Sc3Sn2N4 [R-3m]
functional: r2SCAN
mass density: 4.725 g/cm3
mean distance to the closest neighbouring atom: 2.214 angstrom
a-axis length: 3.459 angstrom
c-axis length: 43.57 angstrom
mean distance between the tin site and the 6 closest atoms: 2.911 angstrom

NiRhCu6 [P4/mmm, #123]
functional: r2SCAN
mass density: 9.637 g/cm3
mean distance to the closest neighbouring atom: 2.519 angstrom
a-axis length: 5.143 angstrom
c-axis length: 3.537 angstrom
mean distance between the rhodium site and the 12 closest atoms: 2.571 angstrom

YIn2Ga2Sb5 [Immm, #71]
functional: r2SCAN
mass density: 6.529 g/cm3
mean distance to the closest neighbouring atom: 2.927 angstrom
a-axis length: 4.174 angstrom
b lattice parameter: 6.076 angstrom
c-axis length: 21.39 angstrom
mean distance between the antimony site and the 6 closest atoms: 3.007 angstrom

ordered Zr0.5Hf0.5O2 [R-3m, #166]
functional: r2SCAN
mass density: 8.541 g/cm3
mean distance to the closest neighbouring atom: 2.183 angstrom
a-axis length: 3.580 angstrom
c-axis length: 17.54 angstrom
mean distance between the hafnium site and the 8 closest atoms: 2.184 angstrom

Cu2HgGeTe4 [Aem2, #39]
functional: r2SCAN
mass density: 6.528 g/cm3
mean distance to the closest neighbouring atom: 2.589 angstrom
a-axis length: 8.663 angstrom
b lattice parameter: 8.787 angstrom
c-axis length: 12.17 angstrom
lab value: Cu2HgGeTe4 (stannite, I-42m): density = 6.783 g/cm³ (300 K, X-ray)

CsGeBiI6 [P312, #149]
functional: PBEsol
mass density: 4.418 g/cm3
mean distance to the closest neighbouring atom: 3.077 angstrom
a-axis length: 7.699 angstrom
c-axis length: 8.610 angstrom
mean distance between the iodine site and the 2 closest atoms: 3.022 angstrom

NaTe3 [C2/m]
functional: PBEsol
mass density: 4.726 g/cm3
mean distance to the closest neighbouring atom: 2.956 angstrom
a-axis length: 15.72 angstrom
b lattice parameter: 5.770 angstrom
c-axis length: 6.288 angstrom
lattice parameter β (conventional cell): 90.25 °

GeS3 [P21/m], at 1.5 GPa
functional: r2SCAN+rVV10
mass density: 3.446 g/cm3
mean distance to the closest neighbouring atom: 2.181 angstrom
mean distance between the germanium site and the 4 closest atoms: 2.544 angstrom
lab value: GeS3 (amorphous) at ambient pressure: density = 2.5 g/cm³

CoPt2Fe [P4/mmm, #123]
functional: PBEsol
mass density: 15.91 g/cm3
mean distance to the closest neighbouring atom: 2.636 angstrom
a-axis length: 2.668 angstrom
c-axis length: 7.406 angstrom
mean distance between the iron site and the 12 closest atoms: 2.660 angstrom

Mg2Cd2S3Se [Pmm2, #25]
functional: HSE06
mass density: 3.745 g/cm3
mean distance to the closest neighbouring atom: 2.493 angstrom
a-axis length: 4.143 angstrom
b lattice parameter: 8.277 angstrom
c-axis length: 5.800 angstrom
mean distance between the magnesium site and the 4 closest atoms: 2.485 angstrom

Sr2CuAuIn4 [Amm2, #38]
functional: r2SCAN
mass density: 7.377 g/cm3
mean distance to the closest neighbouring atom: 2.888 angstrom
b lattice parameter: 4.530 angstrom
mean distance between the copper site and the 9 closest atoms: 2.968 angstrom

MgCs2SiTeSe3 [Cm, #8]
functional: PBEsol
mass density: 4.410 g/cm3
mean distance to the closest neighbouring atom: 2.667 angstrom
a-axis length: 6.902 angstrom
b lattice parameter: 12.68 angstrom
c-axis length: 6.768 angstrom
lattice parameter β (conventional cell): 119.7 °